Calculated properties

crystal & space group & system & theory & remark & result & expt. \\
\hline
Bi5SbS9 & - & ultrathin sheet, isotropic in-plane strain of +2% & HSE03 & - & ionisation energy 6.6 eV & - \\
layered Li2MnO3 & - & +3% (001) biaxial strain & vdW-DF & doubtful & electron effective mass m* 4.61 m_e & - \\
Zr2SnPtS8 & C2/m & - & vdW-DF2 & - & calculated Eg 0.5 eV & - \\
SnGeBi2Te5 & R3m & - & rev-vdW-DF2 & - & cell parameter a 4.350 Å; c 54.58 Å; D_calc 6.948 g/cc; average nearest-neighbour interatomic distance 3.027 Å; shortest bond length from Te to its first coordination sphere 2.864 Å; largest Te–ligand distance in the first coordination shell 3.414 Å & - \\
Sn5Ge & Cm & +3.6% (010) biaxial strain & DFT-PBEsol & doubtful & DOS within ~0.4 eV of EF 0.144 states/eV per atom & - \\
CoCd2TeO6 & Fm-3m & in the CoPb2TeO6 lattice & DFT-PBE & - & mean distance d_avg of the 12 nearest atoms from the Cd site 2.862 Å & - \\
PbHg2ZnTe4 & Pmm2 & - & SevenNet-0 (machine-learned potential) & - & G_Hill 7.27 GPa; polycrystalline Young's modulus (Hill) 20.30 GPa & - \\
RuFeBr6 & - & sheet, -0.8% biaxial strain in its plane & DFT-PBEsol & doubtful & average nearest-neighbour interatomic distance 2.473 Å; separation of the outermost nuclei along the surface normal 2.848 Å; shortest bond length from Br to its first coordination sphere 2.467 Å; largest Br–ligand distance in the first coordination shell 2.513 Å & - \\
ordered Mg0.5Hg0.5S & P4/mmm & - & DFT-PBEsol & - & DOS within ~0.2 eV of EF 0.221 states/eV per atom; mean carrier speed at the Fermi energy 5.733 10⁵ m/s & - \\
TiMoGe4 & P2/c & in the TiMoSi4 lattice & DFT (LDA) & - & DOS within ~0.4 eV of EF 0.432 states/eV per atom & - \\
Ba2PbHfO6 & Fm-3m & - & PW91 & doubtful & direction-averaged hole mass mh (harmonic mean) 1.303 m_e & - \\
RbO & F-43m & - & WC & - & atomic volume 30 Å3/atom & - \\
YNbO4 & P21/c & - & SevenNet-l3i5 (machine-learned potential) & without LO-TO splitting & highest-frequency Γ mode without LO–TO splitting 776 1/cm & YNbO4 (M fergusonite (monoclinic), C2/c): highest zone-centre phonon 815 cm⁻¹ (powder, Raman-active modes only, Raman spectroscopy) \\
elpasolite Cs2LiLaCl6 & - & under +1.5% shear between [001] and [110] & DFT-r2SCAN & - & static dielectric constant 10 & - \\
NaBiTiSnO6 & R3 & -1% uniaxial deformation along [11-20] & DFT-PBEsol & doubtful & direction-averaged hole mass mh (harmonic mean) 1.515 m_e & - \\
ordered Sc0.5Al0.5N & C2/m & -0.8% (010) biaxial strain & DFT-PBEsol & - & cell parameter a 9.945 Å; cell length b 3.033 Å; c 5.217 Å; D_calc 4.278 g/cc; average nearest-neighbour interatomic distance 2.087 Å; shortest bond length from N to its first coordination sphere 2.052 Å & - \\
CsLaS2 & R-3m & +2% (0001) biaxial strain & PET-OMAD-S (machine-learned potential) & - & atomic volume 32 Å3/atom & - \\
MgZnO2 & P-4m2 & +1% biaxial strain in the (001) plane & SevenNet-l3i5 (machine-learned potential) & - & strain energy Es 0.718 meV atom⁻¹; mean in-plane stress σ∥ (positive = tensile) 0.916 GPa & - \\
Ni3Pd & Fm-3m & pressurized to 2 GPa & DFT-PBEsol & - & calculated Eg 0.0 eV & - \\
ordered MnP0.5As0.5 & P-6m2 & - & DFT-PBEsol & - & magnetic moment per atom 1.0 μ_B/atom & - \\
Zr4Ru2N & Fd-3m & pressurized to 16 GPa & LAK & - & atomic volume 16 Å3/atom & - \\
CdZnS2 & P3m1 & - & DFT-PBE & - & static dielectric constant 10 & - \\
BaPbZr2O6 & I4mm & +1% uniaxial strain along [100] & DFT-PBEsol & doubtful & direction-averaged hole mass mh (harmonic mean) 1.440 m_e & - \\
TmCd & Pm-3m & on the lattice of TmZn & DFT (LDA) & - & average nearest-neighbour interatomic distance 2.982 Å; mean distance d_avg of the 8 nearest atoms from the Cd site 2.982 Å & - \\